Computed values

formula & system & theory & remark & ²⁷Al Fermi contact coupling A$_{iso}$ [MHz] & axial part b of the aluminum-27 hyperfine interaction (A∥ = A$_{iso}$ + 2b) [MHz] \\
\hline
α-Al$_2$O$_3$ & fluorine–vacancy complex (F$_{O}$–V$_{Al}$), charge -1, spin 1/2, about C1 symmetry, nucleus: Al with 6 O at 1.85 to 1.97 Å, 4.01 Å from the atom with the most spin & PBEsol on HSE06 geometries & the isotropic part lacks core polarization & 5.57 & 1.83 \\